Simulation summary

## bare Pt(111), reaction MoCl5 → MoCl4* + Cl* at a full inhibitor layer of bis(dimethylamino)dimethylsilane (bound by SiMe2(NMe2)2 → SiC6H17N2* + ½ H2; 1.2 per nm²), 1.67 nm² cell
optB88-vdW//r2SCAN+rVV10 results
remark: not checked against measurements; its electronic state is in doubt
transition-state energy (relative to the separated reactants): -2.96 eV
activation barrier (from the adsorbed state): 0.11 eV
shift of the transition-state energy by the inhibitor (inhibited less uninhibited surface, each at its best site): -0.61 eV

## the reaction CHCHC* → CHC* + CH* on Si-terminated NiSi2(111)
optB88-vdW//rev-vdW-DF2 results
remark: the same calculation in rev-vdW-DF2 missed its lab check; a much lower path may exist
activation barrier from the adsorbed reactant: 2.61 eV

## bare β-Si3N4(0001), etch step HCl(g) → Cl (on 1 Si) + H (on 1 N) (HCl splitting its H-Cl bond, starting over Si and N), 1.50 nm² cell
HSE06-D3(BJ)//r2SCAN+rVV10 results
remark: not checked against measurements; the surface is metastable, as it has a lower form
adsorption energy before reaction (negative if bound): -0.80 eV
reaction energy (from the separated reactants to the product): -3.72 eV

## gaseous ZrCl3(thf), name: trichloro(tetrahydrofuran)zirconium
ωB97M-V//ωB97X-D3(BJ) results
remark: not checked against measurements
adiabatic ionization energy: 5.80 eV

## FeB-type titanium monoboride, (011) single crystal, transport along [01-1], fully diffuse surface scattering (p = 0)
r2SCAN + a Boltzmann size-effect model results
remark: not checked against measurements; its bulk resistivity comes from a calculation that missed its lab check
square-wire resistivity at 295 K (5 nm wide): 42.8 μΩ cm
square-wire resistivity at 295 K (10 nm wide): 30.2 μΩ cm
square-wire resistivity at 295 K (20 nm wide): 23.9 μΩ cm

## Si2N2O (Cmc21), vacancy of O next to interstitial H, charge -1
r²SCAN results
remark: such values missed their lab check
initial-state N 1s binding-energy shift from the perfect crystal (one atom 2.3 Å from the defect's centre): -0.99 eV
initial-state N 1s binding-energy shift from the perfect crystal (one atom 2.5 Å from the defect's centre): -0.96 eV
initial-state N 1s binding-energy shift from the perfect crystal (one atom 2.7 Å from the defect's centre): -0.49 eV
initial-state N 1s binding-energy shift from the perfect crystal (one atom 2.8 Å from the defect's centre): -0.53 eV
initial-state N 1s binding-energy shift from the perfect crystal (one atom 3.0 Å from the defect's centre): -1.27 eV
initial-state N 1s binding-energy shift from the perfect crystal (one atom 3.2 Å from the defect's centre): -0.64 eV

## standard-density a-SiO2 network prepared by the bond-switch technique, reaction Si-O + HF → Si-F + H-O of one molecule with one Si-O bond, for one representative 1.61 Å Si–O bond, attacked Si coordinated by 4 O, leaving O by 2 Si, Si–O–Si angle 141°
PBE0-D3(BJ) on r2SCAN+rVV10 geometries results
remark: the glass is a bond-switching model
calculated gap of the cell at Γ (before the molecule comes): 8.31 eV
calculated gap of the cell at Γ (with the molecule beside it, before it reacts): 8.28 eV
calculated gap of the cell at Γ (in the product): 8.13 eV

## bare rutile SnO2(110), ordered monolayer of the phosphonic acid C18H39O3P (R-PO(OH)2 → RPO3H* + H*, R = octadecyl, H* on a surface anion), 3.11 molecules per nm², 2 per cell
optB88-vdW on rev-vdW-DF2 geometries results
remark: not checked against measurements; sensitive to the slab's thickness; a proton has passed between the heads, so the equation gives their average form
reaction energy per molecule (from the uncoated surface and the gas, negative if favourable): -5.42 eV

## amorphous In-Zn-O with In:Zn = 1:2, O atom (bonded to 4 Zn; 3.25 Å from the defect) at an O vacancy (charge 0; the missing O was bonded to 1 In and 3 Zn; nearest metals In at 1.9 Å, Zn at 2.0 Å, Zn at 2.5 Å, Zn at 2.6 Å and Zn at 3.3 Å)
r²SCAN results
remark: such values missed their lab check; a learned potential made the glass; the structure isn't a minimum in HSE06; includes a lasting rearrangement of the glass; the sign means little, as η is near 1
quadrupole coupling C_Q of ¹⁷O: -2.46 MHz
field-gradient asymmetry η: 0.92

## a-InGaZnO4 at a low density of 5.53 g/cm³, O atom (bonded to 2 In and 2 Zn; 3.42 Å from the defect) at an O vacancy holding one H (charge -1; as H on metal; the missing O was bonded to 2 In and 1 Ga; nearest metals In at 1.9 Å, Ga at 1.9 Å, In at 2.1 Å, Zn at 3.9 Å and Zn at 3.9 Å)
r²SCAN results
remark: not checked against measurements; a learned potential made the glass; metals trap two of the electrons, and in HSE06 such forms are almost never as stable as charge +1; without the cell's charged background, about 0.2 eV higher per unit of positive charge; with the core hole its sign may differ
initial-state O 1s binding-energy shift (relative to its element's mean in the defect-free film): -0.23 eV
initial-state O 1s binding-energy shift (relative to the same atom without the defect): -0.06 eV

## one iron atom on an unsupported 1H-WS2 monolayer with two neighbouring sulfur vacancies on the upper side, adsorption site on approach from below
r2SCAN+rVV10 results
Bader charge of Fe: 0.77 e
Hirshfeld moment of Fe: 2.75 μB
net spin moment: 2 μB
shortest Fe-S distance: 2.19 Å
shortest Fe-W distance: 2.61 Å

## α-aluminum oxide (R-3c), missing Al atom next to Cl on the O site, charge +1, spin 1/2, about C1 symmetry, nucleus: O with 3 Al at 1.88 to 1.92 Å, with the most spin
r2SCAN on HSE06 geometries results
remark: the ground state is unsure; in a test radical the isotropic part was over 25% off the all-electron value
isotropic ¹⁷O hyperfine coupling a: -100 MHz
axial ¹⁷O hyperfine coupling b (A∥ = a + 2b): -96.0 MHz

## gas-phase reaction Ti(NMe2)(OH)3 → Ti(OH)3 + NMe2
r2SCAN-D4//PBE0-D3(BJ) results
remark: not checked against measurements
bond dissociation enthalpy at 298 K: 298.6 kJ/mol

## 4H-SiC (P63mc), As on Si's site next to N on C's site, 4H polytype, charge +1, spin 1/2, on the hexagonal site of C and the quasi-cubic site of Si, about Cs symmetry, nucleus: C with 4 Si at 1.88 to 1.89 Å, 4.69 Å from the atom with the most spin
HSE06 results
principal ¹³C hyperfine value (smallest in size): 12.4 MHz
principal ¹³C hyperfine value (middle in size): 12.5 MHz
principal ¹³C hyperfine value (largest in size): 17.4 MHz
core-polarization part of the isotropic ¹³C hyperfine coupling: -1.46 MHz

## zinc blende Ge0.5Si0.5 (F-43m), Zn on the Si site, Δμ_i = 0 for all elements, relative to the elemental phases
HSE06 results
remark: not checked against measurements
formation energy with Fermi level in mid gap: 1.31 eV
most stable charge with Fermi level in mid gap: -1 e
formation energy with Fermi level at valence band top (charge 0): 1.55 eV
formation energy with Fermi level at valence band top (charge -1): 1.86 eV
formation energy with Fermi level at valence band top (charge -2): 2.45 eV

## O vacancy capturing one H in amorphous In-Ga-O (In:Ga = 3:1), mean across sites
HISS results
remark: a learned potential made the glass; not checked against measurements
reaction energy per H of filling the vacancy from H2 gas (negative if favourable) (charge 0 when empty and +1 when filled, Fermi level at the conduction band minimum): -0.39 eV
reaction energy per H of filling the vacancy from H2 gas (negative if favourable) (charge +2 when empty and +1 when filled, Fermi level at the conduction band minimum): -0.41 eV

## bare WC(0001), ending in W, etch step ClF3(g) → Cl (on 3 W) + 3 F (each on 3 W) (ClF3 breaking its Cl-F bond), in-plane supercell area: 0.88 nm2
r2SCAN+rVV10 results
remark: not checked against measurements; no saddle was found
activation barrier (from the start of the path): 0.00 eV

## H atom elimination from AsH2(OH) upon gas-phase electron capture to leave the AsH(OH)⁻ anion
r2SCAN-D4//ωB97X-D3(BJ) results
remark: not checked against measurements
thermochemical threshold energy at 0 K: 1.98 eV

## the gas-phase dissociation GeH3F⁻ → GeH3 + F⁻
ωB97M-V//ωB97X-D3(BJ) results
remark: not checked against measurements; the ion is at best metastable
dissociation energy at 0 K: 1.58 eV

## dissociative electron attachment to gas-phase SnFBr2 yielding Br⁻ and SnFBr
ωB97M-V//ωB97X-D3(BJ) results
remark: not checked against measurements
thermochemical threshold energy at 0 K: -2.02 eV

## a 4-atom Cu cluster on bare β-Mo2N(001), lowest heaped or upright form
PBEsol results
remark: the heaped form may be barely stable, or a saddle
shortest Cu-Cu distance within the cluster: 2.32 Å
shortest distance to a surface N atom: 1.93 Å
net Bader charge on the cluster: -0.05 e
net Hirshfeld spin moment on the cluster: 0.0 μB
adhesion energy against the free cluster frozen in this shape (positive if bound): 6.85 eV

## homonuclear pair of neutral beryllium atoms in isolation, pair energy minus the sum of the isolated-atom energies, lowest state found
scalar-relativistic LDA results
remark: not checked against measurements
interaction energy (2 Å apart): -0.271 eV
interaction energy (2.2 Å apart): -0.505 eV

## fluorinated bixbyite Y2O3(111), F areal density 3.1 × 10¹⁴ cm⁻², reaction Y* + 3 F* + HCOOH(g) → Y vacancy + YF2(HCOO)(g) + HF(g) at a top Y atom (originally bonded to 3 O and 3 F), in-plane supercell area: 1.94 nm2
RPBE//r2SCAN+rVV10 results
remark: r2SCAN+rVV10 missed its lab check on which materials etch
overall reaction energy per atom removed: 5.86 eV

## a-HfF4, reaction Hf* + 4 F* + 3 CH4(g) → Hf vacancy + HfF(CH3)3(g) + 3 HF(g) at a top Hf atom (originally bonded to 6 F), in-plane supercell area: 1.39 nm2
HSE06-D3(BJ)//r2SCAN+rVV10 results
remark: r2SCAN+rVV10 missed its lab check on which materials etch; one site of one small amorphous model
overall reaction energy per atom removed: 9.58 eV

## diamond-cubic Ge (Fd-3m), Ti on Ge's site, net spin 1 μB at charge -1 and 2 μB at charge -2, in a metastable form at charge -1
HSE06 results
remark: it has rearranged away from the named sites; a lower state was found; one charge would lose its carrier to a band; this level is far from its measurements; such barriers missed their lab check, and real ones can be far lower
classical capture barrier from the configuration-coordinate curves (electron capture at charge -1): 0.05 eV
Marcus capture barrier (electron capture at charge -1): 0.05 eV
Marcus capture barrier (hole capture at charge -2): 2.27 eV

## gaseous PCl2(OSiMe3), name: dichloro(trimethylsiloxy)phosphine
ωB97X-D3(BJ) results
Hirshfeld charge on the P atom: 0.28 e
Hirshfeld charge on each Cl atom: -0.11 e
Hirshfeld charge on the trimethylsiloxo ligand: -0.07 e

## gaseous GeF(NH2)3⁻, doublet, anion of: triaminofluorogermane
ωB97X-D3(BJ) results
remark: the ion is at best metastable
Hirshfeld charge on the Ge atom: 0.22 e
Hirshfeld charge on the F atom: -0.39 e
least positive Hirshfeld charge on one amido ligand: -0.29 e
most positive Hirshfeld charge on one amido ligand: -0.27 e
Hirshfeld spin population on the Ge atom: 0.59
Hirshfeld spin population on the F atom: 0.11

## vacant O site near the amorphous HfO2/monolayer MoS2 interface, 3.1 Å into the amorphous HfO2 from interface 1, total charge +1, reaction: H in the O vacancy → the vacancy + H on a nearby anion
HSE06+D3(BJ) results
remark: one path at one site in one model; not checked against measurements
forward barrier: 2.43 eV

## Cu adatom at a close-packed step on Cu(100) with Mg at alternate step-edge sites
transition-state theory on r2SCAN+rVV10 results
remark: this method missed its lab check on barriers; the search for paths was incomplete; the adatom is metastable, as it's lower once it enters or rearranges the surface; the added element's arrangement is assumed; the prefactor is assumed, and may be tenfold off
rate per path of descending the step by exchange (25 °C): 2.8e+09 s⁻¹
rate per path of descending the step by exchange (100 °C): 1.2e+10 s⁻¹
rate per path of descending the step by exchange (250 °C): 6.1e+10 s⁻¹
rate per path of descending the step by exchange (400 °C): 1.5e+11 s⁻¹

## barium interstitial in methylated silica glass (SiCOH) with two methyls per three silicon atoms, q = +2, average of the lowest-energy sites of the cells
r²SCAN results
remark: this method missed its lab check; the glass is a bond-switching model
distance from Ba to its nearest atom: 2.73 Å

## bare Mo(110), surface Mo atom (bonded to 10 Mo, and to 2 C of the adsorbate; 0.2 Å above the adsorbate-free surface's top heavy atom; one of 2 alike) beside intact adsorbed tricarbonyl(2,3-dimethylbutadiene)ruthenium, coverage 0.89 per nm²
r2SCAN+rVV10 results
remark: at best metastable, as a reacted form is lower
shortest bond length Mo-Mo: 2.73 Å
longest bond length Mo-Mo: 3.26 Å
shortest bond length Mo-C (to the adsorbate): 2.17 Å
longest bond length Mo-C (to the adsorbate): 2.30 Å

## cyclo[C(CHCH)CHCHCHCH]_ad + O_ad → cyclo[C(CHC)CHCHCHCH]_ad + OH_ad on the (10-11) surface of Ru
rev-vdW-DF2 results
C-H distance in the transition state (breaking bond): 1.31 Å
H-O distance in the transition state (forming bond): 1.35 Å
magnitude of the transition state's imaginary frequency (rigid slab): 1344 cm-1
net Bader charge on the adsorbate in the transition state: -1.46 e
zero-point correction to the forward barrier: -0.14 eV